DFT results

Sr$_2$Mg$_2$Sb$_3$ (C2/m) / r2SCAN+rVV10 / ratio of bulk modulus to shear modulus 1.54 / speed of longitudinal sound waves 4.08 km/s / transverse wave speed c$_T$ 2.41 km/s / average elastic wave velocity v$_m$ 2.67 km/s / T$_D$ 253 K / minimum lattice thermal conductivity κ$_{min}$ 0.50 W/m-K
EuYPd2 (Amm2) / r²SCAN / Pd–Pd nearest-neighbor distance 2.86 angstrom / closest Eu–Pd contact distance 3.00 angstrom / closest Y–Pd contact distance 3.00 angstrom